| compound | symmetry | case | functional | result |
|---|---|---|---|---|
| CoLaN3 | P-1 | (100) face, 8.1 Å thick film | PBEsol | conduction band minimum below the vacuum level 2.55 eV |
| InLa2SrN | P2/m | Ge_In defect, 1 out of 6 | r2SCAN | a 5.119 Å; b lattice parameter 5.120 Å; c 5.228 Å; average nearest-neighbor distance at the 12-coordinate dopant site 3.622 Å; atomic volume change ΔΩ/Ω_0 -1.112 % |
| AlAg2Co3 | C2/m | (100) face, 4.1 Å thick film | WC | workfunction 3.94 eV |
| FrOsF6 | R-3 | (11-20) surface, 12.1 Å film | HSE06 | conduction band minimum below the vacuum level 4.95 eV |
| Zn2Ca | P63/mmc | v_Zn^0 defect (6-fold site), supercell size: 36 atoms | r2SCAN | near-Fermi-level density of states (DOS, window half-width ≈ 0.4 eV) 0.449 states/eV per atom |
| Ti2Al2BaO8 | P-3 | v_Ti^0 defect, supercell size: 26 atoms | mTASK | calculated maximum gap around the Fermi energy 2.151 eV; calculated HOMO-LUMO gap 0.000 eV |
| ZrNbCAs | P-3m1 | (11-20) surface, 5.0 Å film | HSE06 | calculated E_g 0.00 eV |
| MgC5P2H16O9Cl2 | P-1 | neutral C vacancy (site 4 of 5), 70-atom cell, from the pure elements | r2SCAN+D3(BJ) | formation enthalpy -0.41 eV |